DFT results

At the PBE0-D3(BJ) level, gaseous ZnH(OSiMe3) shows a Zn-H bond length (central atom to ligand) of 1.492 Å, a Zn-O bond length (central atom to ligand) of 1.748 Å, an IAO atomic charge at the Zn center of 1.21 e and a net Bader charge on the Zn center of 0.96 e.